Computed values

r2SCAN meta-GGA predicts that CdS2O7 (P21/c) has a static relative permittivity εr screening a point charge of 5.9.

r2SCAN+U gives Zn5O2(AsO4)2 (#2) (spin polarization neglected) a mass density of 5.25 g/cm^3.

r2SCAN meta-GGA predicts that a dilute Y solute in ScHf3N (Pmn21) has a dilute heat of solution of Y of 0.53 eV, a ΔH_sol(Y) at saturation of 0.53 eV and a relaxation volume of the Y solute of 5.5 Å³.

DFT (PBEsol) gives Hf4AuC2N (#166) a bulk modulus K of 212 GPa.

r2SCAN meta-GGA gives BaSeF6 (#1) a calculated energy gap of 5.24 eV.

the study of a defect (r2SCAN+rVV10, against HSE06's band edges) gives In on Pb's site in PbS (Pnma) a defect formation enthalpy at mid-gap EF under the growth conditions most favourable to the defect of 0.31 eV.

r2SCAN meta-GGA gives the (112) surface of TaW2B4 (Immm) a γ_surf of 2.12 J/m2.

r2SCAN meta-GGA predicts that PrAg2In (Fm-3m) has a bulk modulus K of 77 GPa.